Computed values

r²SCAN gives Na2LiAlF6 [Ibca] an optical permittivity ε_opt of 1.82.
DD-r2SCANH with spin-orbit coupling gives PbGeS3 [P2_1, no. 4] a DD-r2SCANH minimum direct gap minus fundamental gap of 0.16 eV.
r2SCAN+rVV10 gives Rb6HgTe4 [P63mc] a net magnetic moment μ of 0.00 Bohr magnetons per atom.
Measurements on B2S3 (phase not stated) find a band gap of 3.7 eV. HSE gives B2S3 [P1, no. 1] a calculated energy gap of 3.34 eV.